DFT results

[PBEsol+DMFT] Mo3Co (Pm-3n, no. 223): largest lasting moment of a d shell in the paramagnet = 0.567 μB, largest instantaneous moment of a d shell = 1.768 μB, mass enhancement of the quasiparticles = 1.459
[DFT-r2SCAN] Ta10Ge5Si (F222), W substituting for Ta (4-fold site), 1 in 20: density of states within about 0.4 eV of the Fermi level = 0.395 states/eV per atom
[PBEsol+DMFT] TiSn3S4Se4 (C2, no. 5), neutral Cu in an interstitial position, simulation box of 24 atoms: largest lasting moment of a d shell in the paramagnet = 0.215 μB, largest instantaneous moment of a d shell = 1.456 μB
[vdW-DF3-opt2] elpasolite K2LiAlH6, substitutional Ba impurity at the K site, 1-in-8 replacement: calculated widest gap near the Fermi level = 2.504 eV, calculated gap between filled and empty levels = 0.000 eV
[DFT (LDA)] TiAl3-type Pd3In (I4/mmm, no. 139), substitutional Ga impurity at the In site, 1-in-8 replacement (remark: doubtful: the average over energy may be far from the value at the Fermi level itself, and can even change the other way): density of states within about 0.4 eV of the Fermi level = 0.547 states/eV per atom
[DFT-HSE06] RbAgO2 (Cmcm, no. 63), (100) slab, d_slab = 9.3 Å: calculated band gap = 2.43 eV
[DFT (LDA)] ordered YOBr0.5I0.5 (P4mm, no. 99), atomically thin sheet, thickness of 2 layers: cleavage energy = 0.15 J/m²
[DFT-r2SCAN] GdCuGe (P63/mmc, no. 194): density of states within about 0.2 eV of the Fermi level = 0.301 states/eV per atom, spin polarisation near the Fermi level = 67.71 %, shear modulus (Hill average) = 56.00 GPa, Young's modulus (Hill average) = 139.9 GPa, elastic constant C11 = 201.2 GPa, elastic constant C12 = 55.64 GPa
[r2SCAN+rVV10] pyroxene SrCoGe2O6, (001) slab, d_slab = 10.5 Å: magnetic moment = 0.30 μB per atom
[WC] Pt9InSn2 (P4/mmm, no. 123): density of states within about 0.4 eV of the Fermi level = 0.456 states/eV per atom
[DFT-r2SCAN] Ag5Cu2 (C2/m, no. 12), (100) slab, d_slab = 4.7 Å: density of states within about 0.2 eV of the Fermi level = 0.277 states/eV per atom
[PET-OMAD-S (machine-learned potential)] Nb3WMo4 (P4/mmm, no. 123), substitutional vanadium impurity at the W site, 1-in-4 replacement: substitution energy = -0.09 eV